First-principles data

At the hybrid DFT (HSE06) level, a neutral As vacancy defect in As2Se3SiY6 (C2/m, #12) (36-atom cell, from the pure elements) (remark: doubtful: it includes the strain energy of another functional's geometry) shows a ΔEf of 4.23 eV.